| crystal | symmetry | system | method | result |
|---|---|---|---|---|
| trigonal In2Sc3YN6 | P3m1, #156 | +1.5% (10-10) biaxial strain | r2SCAN | E_strain 7.022 meV/atom; average of the two in-plane principal stresses (tension taken as positive) 5.913 GPa |
| HfSiC2 | P3m1 | +1% uniaxial strain along [0001] | PBEsol | E_strain 0.581 meV/atom; uniaxial stress (tension positive) 1.544 GPa |
| orthorhombic PbSn3Si2 | Imm2, #44 | +3.6% (100) biaxial strain | PET-OMat-S (machine-learned potential) | E_strain 17.98 meV/atom; average of the two in-plane principal stresses (tension taken as positive) 2.352 GPa |
| rhombohedral AlIn2Y2N5 | R-3m, #166 | under +4.5% shear between [0001] and [11-20] | r2SCAN | E_strain 7.281 meV/atom; shear stress σ_s 4.130 GPa |
| tetragonal GaIn2P2As | I-4m2, #119 | (001) biaxial strain, ε_∥ = +3%, ε_⊥ = 0 | GFN1-xTB (tight binding) | E_strain 18.68 meV/atom; average of the two in-plane principal stresses (tension taken as positive) 3.691 GPa |
| monoclinic ZnBe3SeTe3 | Pm, #6 | +1% (100) biaxial strain | GFN1-xTB (tight binding) | E_strain 2.355 meV/atom; average of the two in-plane principal stresses (tension taken as positive) 1.686 GPa |
| monoclinic SnCdK2S4 | C2, #5 | [010] axis strained by +1.6%, remaining dimensions unchanged | PBEsol | E_strain 0.429 meV/atom; uniaxial stress (tension positive) 0.305 GPa |
| monoclinic AuAgS | P21/m, #11 | -1% (100) biaxial strain | rVV10 | E_strain 0.974 meV/atom; average of the two in-plane principal stresses (tension taken as positive) -0.683 GPa |